DFT results

ScZrZn2 (space group Fm-3m), (110) facet, 7.0 Å thick film
functional: HSE12s+SOC
work function: 4.1 eV